First-principles data

Formula & Space group & Case & Theory & Calculated smallest direct gap [eV] & measured \\
\hline
half-Heusler LiZnAs & F-43m & - & WC & 0.607 & band gap 1.51 eV \\
lonsdaleite Si & - & - & DFT (PBEsol) & 0.971 & Si (Fd-3m): smallest direct gap 3.5 eV (298 K, at zone centre) \\
B3 AlP & - & - & PBE0 & 4.906 & smallest direct gap 3.6 eV (298 K) \\
LiYS2 & R-3m & - & DFT (PBEsol) & 2.803 & - \\
AlN & - & +1.2% (0001) biaxial strain & HSE06 hybrid DFT & 5.228 & unstrained AlN (hexagonal, P63mc): band gap 6.28 eV (0 K) \\
LiNbO$_2$ & P6$_3$/mmc, #194 & under 8 GPa & optB86b-vdW & 1.696 & - \\
wurtzite CdS & P63mc & - & HSE06 hybrid DFT & 2.275 & band gap 2.4 eV (bulk) \\
GaAlBP$_3$ & P3m1, #156 & - & HSE06@PBE & 1.920 & - \\